First-principles data

LAK on r2SCAN geometries run on amorphous InGaZnO4 with a low mass density of 4.75 g cm⁻³, In atom (bonded to 5 O at 2.01 to 2.27 Å), quenched structure 4, no defects (remark: such values missed their lab check, which had only other elements; a learned potential made the glass) finished: ¹¹⁵In NMR quadrupolar coupling parameter C_Q = -190 MHz